Calculated properties

HSE06+D3(BJ) predicts that a sheet of Ni5AsTe2 [I4/mmm] (3 layers) has a work function Φ of 4.49 eV.